Q: What does CAM-B3LYP give for SrCa2V2O8 (No. 12) (remark: doubtful: it includes the strain energy of another functional's geometry)?
A: The formation energy referenced to the C2/m phases of Ca3V2O8 and Sr3V2O8 is 3.286 meV/atom.